First-principles data

We ran r²SCAN+rVV10 on the BiOCl(001) (matlockite type)/Rh(001) interface and found that its equilibrium interface separation d_eq is 2.11 Å.
When Pm-3m NdCd(100) on P63mc GaN(11-20) is calculated with r²SCAN+rVV10 with HSE06 band edges (remark: this method failed a lab check: a barrier's change between two metals on one substrate; 4f levels left out), the Schottky barrier Φ_n is 1.41 eV and the Schottky barrier Φ_p is 1.79 eV.
When P6/mmm BaAg5(11-21) on Pmc21 AlInN2(010) [wurtzite (10-10)] is calculated with r²SCAN+rVV10 (remark: this method failed a lab check: work of separation), the work of separation (WoS) is 1.84 J m-2.
When amorphous ZrO₂ covered by crystalline TaYN₂ is calculated with r2SCAN meta-GGA (remark: a learned potential made the glass), the separated-electrode WF is 3.063 eV and the unrelaxed work of separation is 2.810 J m-2.
We ran HSE06 hybrid DFT on a film of P4̄m2 AlInAs₂(100) [zincblende (110)] on F4̄3m ZnTe(110) (remark: not checked against measurements) and found that its valence band step from ZnTe to AlInAs₂ is -0.09 eV and its conduction band step from ZnTe to AlInAs₂ is -0.72 eV.
When the Bi₂O₃(010) (bismite type)/CoAl(110) interface is calculated with r²SCAN+rVV10 (remark: the interface didn't stay intact; this method failed its lab check), the interfacial cleavage energy is 1.17 J m-2, the work of adhesion W_ad (at most 2γ_metal) is 1.17 J m-2 and the contact angle θ is 124 °.
We ran r²SCAN+rVV10 with HSE06 band edges on C2/c LuNbO4(010) on P42/mnm GeO2(100) and found that its valence band step from GeO₂ to LuNbO₄ is 0.86 eV and its conduction band step from GeO₂ to LuNbO₄ is 2.31 eV.
When amorphous Al₂O₃ covered by largely disordered Pb₃Ru, with 7 interfacial O atoms per nm² is calculated with r²SCAN with HSE06 band edges (remark: a learned potential made the glass; doubtful), the Schottky barrier Φ_p is 3.563 eV.
We ran r²SCAN with hybrid band edges on amorphous Ga0.7Ta0.3O1.8 on GaN (remark: a learned potential made the glass) and found that its valence band offset (barrier for holes) is 1.215 eV.
When the ZrSiO₄(100) (zircon type)/Rh(001) interface is calculated with r²SCAN+rVV10 (remark: this method failed a lab check: a work of adhesion's change between two substrates), the interfacial cleavage energy is 1.25 J m-2, the work of adhesion W_ad (at most 2γ_metal) is 1.25 J m-2 and the contact angle θ is 126 °.
We ran r²SCAN with HSE06 band edges on amorphous ZrO₂ covered by largely disordered CaSr (remark: a learned potential made the glass; doubtful) and found that its Schottky barrier Φ_p is 4.437 eV.
When the LaScO₃(010) (orthorhombic perovskite type)/Sn(100) interface is calculated with r²SCAN+rVV10, the equilibrium interface separation d_eq is 2.13 Å.
We ran r²SCAN+rVV10 on I41/amd Mg2NF(001) on I4/mmm Sr2TiO4(001) and found that its work of separation (WoS) is 0.86 J m-2, its shortest interatomic distance across the interface is 1.98 Å and its interfacial dipole energy is 1.30 eV.
When amorphous Al₂O₃ covered by crystalline AgAl, with 2 interfacial O atoms per nm² is calculated with r2SCAN meta-GGA (remark: a learned potential made the glass), the separated-electrode WF is 4.609 eV and the unrelaxed work of separation is 2.014 J m-2.
When a film of Cmcm ZrSi(010) on R3̄c Ga₂O₃(101̄1) is calculated with r²SCAN+rVV10, the shortest interatomic distance across the interface is 1.71 Å and the interfacial dipole energy is -0.30 eV.
We ran HSE06+SOC on the Al₀.₆₈₇₅In₀.₃₁₂₅P/GaAs heterojunction grown on GaAs(001) and found that its conduction band step from Al0.6875In0.3125P to GaAs is 0.004 eV, its valence band step from GaAs to Al0.6875In0.3125P is -0.786 eV, its computed band gap E_g of Al0.6875In0.3125P is 2.087 eV and its computed band gap E_g of GaAs is 1.304 eV.
We ran r²SCAN+rVV10 with HSE06 band edges on a Pnma Ir₃Si₄(100) contact on Pnma Sb₂S₃(100) (remark: this method failed a lab check: a barrier's change between two metals on one substrate) and found that its Schottky barrier Φ_n is 0.55 eV and its Schottky barrier Φ_p is 1.24 eV.
We ran r²SCAN with HSE06 band edges on amorphous ZrO₂ covered by crystalline Ni₃Ta, with 7 interfacial O atoms per nm² (remark: a learned potential made the glass; doubtful) and found that its Schottky barrier Φ_p is 3.498 eV.
When a film of I4/mmm Ca₄As₂O(001) on R3̄ BaSnF₆(101̄0) is calculated with r²SCAN+rVV10 with HSE06 band edges, the valence band step from BaSnF₆ to Ca₄As₂O is 7.49 eV and the conduction band step from BaSnF₆ to Ca₄As₂O is 1.59 eV.
We ran r²SCAN+rVV10 on a film of Pm3̄m BaZrO₃(100) on P6̄m2 WN(101̄0) (remark: this method missed its lab check) and found that its out-of-plane static permittivity of the film's bulk crystal is 50.1 and its high-frequency relative permittivity ε_∞ of the film's bulk crystal along the interface normal is 4.51.
We ran r²SCAN with HSE06 band edges on NbW on amorphous HfO2 (remark: a learned potential made the glass; doubtful) and found that its Schottky barrier Φ_p is 4.092 eV.
We ran r2SCAN meta-GGA on amorphous Al₂O₃ covered by crystalline HfTiC₂, with 7 interfacial O atoms per nm² (remark: a learned potential made the glass) and found that its separated-electrode WF is 4.733 eV.
We ran r²SCAN+rVV10 on a film of C2 Ni₅Ge₃(110) on Im3̄m W(110) and found that its work of separation (WoS) is 4.42 J m-2, its shortest interatomic distance across the interface is 2.39 Å and its contact potential difference is -0.33 eV.
When PtTe₂ on a 4H-SiC(0001) substrate is calculated with r2SCAN meta-GGA, the specific interface energy γ_i is 0.88 J m-2.
We ran r²SCAN+rVV10 on Fd-3m LaNi2(100) on P43212 ZnP2(001) and found that its shortest interatomic distance across the interface is 2.12 Å and its interfacial dipole energy is -0.59 eV.
When amorphous HfO₂ covered by crystalline OsRu, with 4.5 interfacial O atoms per nm² is calculated with r2SCAN meta-GGA (remark: a learned potential made the glass; this method failed its lab check), the effective work function is 5.136 eV.
When ScZn on a 4H-SiC(0001) substrate is calculated with r²SCAN with HSE06 band edges (remark: this method failed its lab check), the Schottky barrier Φ_n is 1.30 eV and the Schottky barrier Φ_p is 1.84 eV.
When a film of Pn3̄m SiC₂N₄(110) on Pm3̄m PbTiO₃(110) is calculated with r²SCAN+rVV10, the work of separation (WoS) is 1.31 J m-2, the shortest interatomic distance across the interface is 1.60 Å and the interfacial dipole energy is 1.26 eV.
When a Ccce AuSn₄(001) contact on R3̄m CdCl₂(0001) is calculated with r²SCAN+rVV10 with HSE06 band edges (remark: this method failed a lab check: a barrier's change between two metals on one substrate), the Schottky barrier Φ_n is 0.40 eV and the Schottky barrier Φ_p is 4.46 eV.
When a film of Cmcm CrB(010) on F4̄3m AlSb(100) is calculated with r²SCAN+rVV10 (remark: this method failed a lab check: work of separation), the work of separation (WoS) is 2.97 J m-2.
We ran HSE06 hybrid DFT on Te in place of Ge or Si at the interface of CoSi2(001) on Si0.5Ge0.5(001) (1.62×10¹⁴ per cm²) (remark: the contact is strongly strained; a lone dopant may differ; an idealized interface; the same calculation in r2SCAN failed its lab check) and found that its dopant energy on the Si sublattice deep inside Si₀.₅Ge₀.₅, relative to the primary interface site is 1.19 eV, its E_rel (replacing Si, Si₀.₅Ge₀.₅ atomic layer 3, ref. main interface site) is 0.92 eV, its relative energy when substituting for Si in the first CoSi₂ atomic layer (main interface site = 0) is 0.00 eV and its dopant energy on the Si sublattice deep inside CoSi₂, relative to the primary interface site is 0.63 eV.
We ran r²SCAN with HSE06 band edges on ScAs on CdZnTe2(001) (remark: this method failed a lab check: a barrier's change between two contacts on one III–V crystal; this method failed a lab check: a barrier's change between two nitrides or other such compounds on Si or Ge) and found that its Schottky barrier Φ_n is 0.42 eV and its Schottky barrier Φ_p is 1.06 eV.